DFT results

Within HSE06, Sb on Ti's site in anatase TiO2 in I41/amd (in its lowest form at each charge) (remark: not checked against measurements) is found to have a ΔEf (q = +1, EF = E_VBM) at a hydrostatic volume change ΔV/V0 = -1.5% of 107 meV, a ΔE_form (-2% biaxial strain, (001) plane, q = +1, EF at VBM) of 57 meV and a formation energy relative to the unstrained crystal at -1% strain under [100] uniaxial stress, charge +1, Fermi energy at the valence band edge of 10 meV.

The etch step (*O)3SiF + CH3F(g) → (*O)2SiF2 + *OCH3 (CH3F breaking the Si-O back bond) on amorphous SiO2 with 4.1 OH per nm² (at the Si that starts bonded to F at 1.58, O at 1.60, O at 1.61 and O at 1.63 Å, whose 1.63 Å bond breaks, 1.45 nm² cell) was studied in HSE06-D3(BJ)//r2SCAN+rVV10 (remark: not checked against measurements; one patch of a glass that a learned potential made; one site of one small amorphous model; the reference surface relaxed to a lower form; the surface is metastable, as it has a lower form), where its energy of adsorption before reaction (negative = favourable) equals -0.36 eV and its ΔE (separated reactants → product) equals -1.44 eV.

Within r2SCAN+rVV10//rev-vdW-DF2, tetragonal ZrAl3(103) in No. 139 (outer planes as cut: Al/Al/Al/Al at depths of 0.0/0.4/0.8/1.2 Å, number 2 by rising energy of 2 such terminations, which differ deeper down, axes: 4.0 × 4.0 × 17.3 Å) (remark: not checked against measurements) is found to have a surface energy (at mid-range chemical potentials) of 1.77 J/m^2.

Within r2SCAN, Pt at the symmetric [1-210] tilt grain boundary with (10-12) boundary plane in hcp Ru (Ru-site substitution, d = 1.9 Å from the GB plane, GB area per solute 0.69 nm²) (remark: this method missed its lab check) is found to have a solute binding energy relative to a substitutional site in bulk Ru, negative if bound of 0.03 eV.

An O vacancy (charge +1; the missing O was bonded to 3 Ga; nearest metals Ga at 2.0 Å, Ga at 2.4 Å, Ga at 2.5 Å, Ga at 3.1 Å and Zn at 3.5 Å) in a-Ga-Zn-O (cation ratio Ga:Zn = 5:1) was studied in r2SCAN (remark: not checked against measurements; a learned potential made the glass; this form is never the stable one in HSE06), where its rms width of the whole ESR spectrum from In, Ga and H hyperfine coupling equals 153.7 mT, its standard deviation of the full EPR spectrum due to In, Ga and H hyperfine splittings excluding the largest-contributing nucleus equals 6.2 mT and its spin participation number divided by the number of atoms in the cell (N ≈ 170) equals 0.020.

the product complex (PC) for the ligand exchange GaF3(g) + BCl3(g) → GaClF2(g) + BCl2F(g) (spin-zero state) was studied in ωB97M-V//ωB97X-D3(BJ) (remark: not checked against measurements), where its relative enthalpy at 298 K (vs. separated reactants) equals -126.6 kJ mol⁻¹.

LiRuSn4 in I4/mcm (r2SCAN structure) was studied in HSE06, where its mean Fermi velocity vF equals 6.52 ×10⁵ m/s.

Within r2SCAN, an O atom (bonded to 2 In and 2 Zn; 2.73 Å from the defect) at an O vacancy holding one H (charge -1; as H on metal; the missing O was bonded to 1 In, 1 Ga and 1 Zn; nearest metals Ga at 2.0 Å, In at 2.1 Å, Zn at 2.4 Å, In at 3.2 Å and Zn at 3.5 Å) in amorphous In-Ga-Zn oxide (In:Ga:Zn = 1:1:4) (remark: not checked against measurements; a learned potential made the glass; it may ionize in a larger cell; metals trap two of the electrons, and in HSE06 such forms are almost never as stable as charge +1; without the cell's charged background, about 0.2 eV higher per unit of positive charge; with the core hole its sign may differ) is found to have an initial-state O 1s core-level binding energy shift relative to the O average in the defect-free film of 0.22 eV and an O 1s binding energy shift in the initial-state approximation, relative to the same atom without the defect of 0.10 eV.

Randomly distributed substitutional Al on Sc sites in cubic Al2Sc in No. 227 (18% of Sc sites, equivalent to 5.9 per 100 total lattice sites, no thermal vibrations, isotropic average) was studied in r2SCAN + Kubo-Greenwood on PBEsol geometries (remark: not checked against measurements), where its residual resistivity ρ0 equals 64.9 μΩ-cm and its concentration-normalised residual resistivity of the defects equals 11 μΩ cm per % of sites.

gaseous GeF2I2 (name: difluorodiiodogermane) was studied in ωB97M-V//ωB97X-D3(BJ), where its I 5p character of the added electron's orbital in the geometry-optimised anion equals 56 %, its Ge 4s character of the added electron's orbital in the geometry-optimised anion equals 27 %, its Ge 4p character of the added electron's orbital in the geometry-optimised anion equals 8 %, its F 2p character of the added electron's orbital in the geometry-optimised anion equals 6 % and its root-mean-square radius of the excess electron's orbital at the optimized anion geometry equals 2.7 Å.

Within PBEsol, a 5-atom Ni cluster on bare θ-TaN(0001), ending in Ta (lowest flat-lying form) is found to have a minimum Ni-Ni interatomic distance in the cluster of 2.60 Å, a shortest bond length to surface Ta of 2.40 Å, a Σq_Bader over the cluster atoms of -2.46 e, a sum of the Hirshfeld spin moments of the cluster atoms of 0.0 Bohr magnetons and an adhesion energy relative to the free cluster frozen in its supported geometry (positive = bound) of 18.67 eV.

Within LDA, Mg and Zr co-doped wurtzite AlN (4.17% and 4.17% of cation sites, respectively) (0 GPa, Al44Mg2Zr2N48 quasirandom supercell, single configuration) (remark: not checked against measurements) is found to have an a-axis lattice constant of 3.122 Å and a unit-cell edge c of 4.959 Å.